Calculated properties

antiperovskite Co₃InN by DFT (LDA) => DOS within ~0.2 eV of E_F 0.792 states/eV per atom, spin polarization near the Fermi level -29.85 %, largest single-site spin moment (m_max) 0.778 μ_B
hafnium titanium nitride Hf₂Ti₂N₃ [Imm2] by DFT-PBEsol (remark: doubtful: the average over energy may be far from the value at the Fermi level itself, and can even change the other way) => DOS within ~0.2 eV of E_F 0.435 states/eV per atom
Rh-Pt-Zn-Cd compound RhPtZnCd [Pmmm] by BLYP => DOS within ~0.2 eV of E_F 0.356 states/eV per atom
Ru-Ti compound RuTi₂ [I4/mmm] by DFT-r2SCAN => DOS within ~0.2 eV of E_F 0.973 states/eV per atom, average Fermi velocity 3.041 10⁵ m/s, Voigt–Reuss–Hill shear modulus 87.94 GPa, E_Hill 225.9 GPa, C11 348.2 GPa, C12 88.95 GPa
Ti₂Ni₂Cu₂InAl [P-4m2] by rVV10 => DOS within ~0.2 eV of E_F 0.553 states/eV per atom
CaIrRuGe2 [I-4m2] by vdW-DF3-opt1 => DOS within ~0.2 eV of E_F 0.493 states/eV per atom
W-Ta-Ru-Ni compound WTaRuNi [Pmmm] by DFT-PBEsol => DOS within ~0.2 eV of E_F 0.703 states/eV per atom, average Fermi velocity 4.985 10⁵ m/s, Voigt–Reuss–Hill shear modulus 105.0 GPa, E_Hill 279.7 GPa, direction-averaged Drude plasma frequency 6.493 eV, direction-averaged ρλ 7.081 10⁻¹⁶ Ω m²
Y-Ir-Cu compound Y₂Ir₂Cu [Immm], uniaxial strain ∥ [010]: -4.5% by DFT-r2SCAN => DOS within ~0.2 eV of E_F 0.651 states/eV per atom, strain energy E_s 17.69 meV/atom, uniaxial stress (tension positive) -6.469 GPa